We ran r²SCAN on BeCdPb2As4 (I-4) (-1.2% uniaxial strain along [110]) and found that its mean lateral strain ε_lat is 0.315 %.
We ran PET-MAD-S 1.6 (machine-learned potential) on Li2TcF6 (P-3m1) and found that its atomic volume is 16.6 Å3/atom.
We ran vdW-DF on ZrSn2S6 (P-31m) and found that its CBM effective mass is 0.50 m₀.
We ran PBEsol+DMFT on Mg2MnN3 (P-1) (-2% uniaxial strain along [001]) and found that its computed band gap is 0.00 eV.